[GGA-PBEsol] Cu2GaFeO4 (P-6m2): density of states within about 0.4 eV of the Fermi level = 0.367 states/eV per atom, spin polarisation near the Fermi level = -91.13 %, largest spin moment on one atom = 0.923 μB
[optPBE-vdW] Ni3Pt5Si4 (C2): density of states within about 0.4 eV of the Fermi level = 0.404 states/eV per atom, energy relative to the I-42m order with 75% unlike pairs = 20.01 meV/atom
[GGA-PBEsol] VTaS4 (P21212): density of states within about 0.4 eV of the Fermi level = 0.622 states/eV per atom, energy relative to the P2/c order = 0.021 meV/atom
[N12] TaNbB4 (Immm): density of states within about 0.4 eV of the Fermi level = 0.325 states/eV per atom
[GGA-PBEsol] Co3Pt5 (Cmmm), spins alternating (100) planes: density of states within about 0.4 eV of the Fermi level = 1.405 states/eV per atom, largest spin moment on one atom = 1.919 μB, energy relative to the ferromagnetic start = 44.35 meV per Co atom
[r²SCAN] Ru4CoPtAl6 (P4/mmm), (001) biaxial strain, ε∥ = +1%, ε⊥ = 0: density of states within about 0.4 eV of the Fermi level = 0.579 states/eV per atom, mean in-plane stress, positive in tension = 4.695 GPa
[GGA-PBEsol] MnFe6Ge6 (P6/mmm): density of states within about 0.4 eV of the Fermi level = 0.886 states/eV per atom, spin polarisation near the Fermi level = -49.93 %, largest spin moment on one atom = 3.581 μB
[HSEsol] FeIn3 (P42/mnm), on the lattice of RuIn3: density of states within about 0.4 eV of the Fermi level = 0.331 states/eV per atom, spin polarisation near the Fermi level = 1.68 %, largest spin moment on one atom = 2.879 μB
[LDA] beta-Co2P2O7: density of states within about 0.4 eV of the Fermi level = 0.669 states/eV per atom, spin polarisation near the Fermi level = -99.41 %, largest spin moment on one atom = 2.610 μB
[HSE] Sc2Ni9Ga (P4/mmm), +2.4% (001) biaxial strain (remark: doubtful: the cells may be in different spin or electronic states, so their differences needn't come from the stated change): density of states within about 0.4 eV of the Fermi level = 0.259 states/eV per atom, spin polarisation near the Fermi level = -35.22 %, largest spin moment on one atom = 0.778 μB, energy relative to the unstrained cell = 3.275 meV/atom, mean in-plane stress, positive in tension = 4.441 GPa
[HSE] HfTiZr2O2 (P1), at 1.5 GPa: density of states within about 0.4 eV of the Fermi level = 0.245 states/eV per atom
[TPSS] La2Pt8P (Amm2), under uniaxial strain of +2.4% in the [100] direction: density of states within about 0.4 eV of the Fermi level = 0.467 states/eV per atom
[OFR2] Au8Ag3 (C2/m): density of states within about 0.4 eV of the Fermi level = 0.269 states/eV per atom
[TM] Ti2NbSn (P42/mmc): density of states within about 0.4 eV of the Fermi level = 1.374 states/eV per atom, spin polarisation near the Fermi level = 0.14 %, largest spin moment on one atom = 0.237 μB
[MVS] Rh2CuNiAl2 (Cmmm): density of states within about 0.4 eV of the Fermi level = 0.561 states/eV per atom
[r²SCAN] Mg2Ni10As3P (C2), (010) biaxial strain, ε∥ = +3%, ε⊥ = 0: density of states within about 0.4 eV of the Fermi level = 0.637 states/eV per atom, energy relative to the unstrained cell = 23.63 meV/atom, mean in-plane stress, positive in tension = 9.071 GPa